Relaxed structures from a DFT study of cleavage through a sheet of Fe on Rh sites in the (111) plane of Rh (Fm-3m); 4.0 Fe per nm² or 1 per 4 primitive cells of the plane, neutral cell, cut between atomic planes 2.19 Å apart

They can include metastable forms, forms that only their symmetry keeps from distorting, and reference structures, such as a clean host or a free molecule. Many lattices were held, and may come from another functional. Learned potentials proposed many of the starting structures, and made any amorphous part.

A slab (1 Fe and 27 Rh atoms, net moment 6.8 μB), relaxed in r2SCAN with the first 4 atoms held:
28
Lattice="5.3743 0 0 2.6871 4.6543 0 0 0 25.7" pbc="T T F"
Rh 1.344 0.775 12.832
Rh 4.031 0.775 12.832
Rh 2.687 3.102 12.832
Rh 5.375 3.102 12.832
Rh 1.344 0.775 6.288
Rh 4.031 0.775 6.294
Rh 2.687 3.103 6.294
Rh 5.375 3.103 6.294
Rh 2.689 1.552 8.442
Rh 5.373 1.552 8.442
Rh 4.031 3.876 8.442
Rh 6.718 3.878 8.444
Rh 0.001 0 10.619
Rh 2.686 0 10.619
Rh 1.344 2.325 10.619
Rh 4.031 2.327 10.632
Rh 2.688 1.551 15.044
Rh 5.374 1.551 15.044
Rh 4.031 3.877 15.044
Rh 6.718 3.878 14.991
Rh 0.008 0.004 17.231
Rh 2.679 0.004 17.231
Rh 1.344 2.317 17.231
Rh 4.031 2.327 17.234
Fe 1.344 0.775 19.359
Rh 4.031 0.781 19.381
Rh 2.692 3.099 19.381
Rh 5.37 3.099 19.381

A periodic cell of the crystal with a sheet of the guest (FeRh27), relaxed in r2SCAN:
{"group": "R-3m", "cell": {"a": 5.374, "c": 45.965}, "sites": [["Fe", "3a", 0, 0, 0], ["Rh", "6c", 0, 0, 0.1428], ["Rh", "6c", 0, 0, 0.2859], ["Rh", "6c", 0, 0, 0.4283], ["Rh", "9e", 0, 0.5, 0], ["Rh", "18h", 0.0001, 0.5001, 0.1428], ["Rh", "18h", 0.0003, 0.5001, 0.5717], ["Rh", "18h", 0.0037, 0.5018, 0.7133]]}

A periodic cell of the crystal with a sheet of the guest (FeRh27, net moment 4.7 μB), relaxed in r2SCAN:
{"group": "R-3m", "cell": {"a": 5.374, "c": 46.099}, "sites": [["Fe", "3a", 0, 0, 0], ["Rh", "6c", 0, 0, 0.1429], ["Rh", "6c", 0, 0, 0.286], ["Rh", "6c", 0, 0, 0.429], ["Rh", "9e", 0, 0.5, 0], ["Rh", "18h", 0, 0.5, 0.4284], ["Rh", "18h", 0, 0.5, 0.8572], ["Rh", "18h", 0.0005, 0.5002, 0.7139]]}
